| Compound | Case | Functional | Remark | Result |
|---|---|---|---|---|
| bare Si(100), with buckled dimers (p(2×2)) | C atom (bonded to 2 C and O) of intact adsorbed acetylacetone (enol), coverage 0.85 per nm² | r2SCAN ΔSCF on r2SCAN+rVV10 geometries | not checked against measurements; at best metastable, as a reacted form is lower | initial-state part of the C 1s shift (relative to C bonded to O and 2 C in gaseous Hacac, 1.25, 1.43 and 1.50 Å from its heavy neighbours) 0.21 eV |
| clean (0001) surface of ruthenium | C atom (bonded to 2 H, O and C; one of 4 alike) of intact adsorbed Si(OEt)4, coverage 0.99 × 10¹⁴ cm⁻² | r2SCAN ΔSCF on r2SCAN+rVV10 geometries | not checked against measurements | initial-state part of the C 1s shift (relative to C bonded to 2 H, O and C in gaseous Si(OEt)4, after adding the adsorbate-free surface's work function) 2.27 eV |
| amorphous Al$_{2}$O$_{3}$ with 7.2 OH groups/nm² | C atom (bonded to 2 O and C) of intact adsorbed acetic acid, coverage 0.90 × 10¹⁴ cm⁻² | r2SCAN ΔSCF on r2SCAN+rVV10 geometries | not checked against measurements; one small patch, and a learned potential made the glass; the surface is metastable, as it has a lower form | initial-state C 1s CLS vs. C with 2 O and one C as nearest neighbors in AcOH vapor 1.22 eV |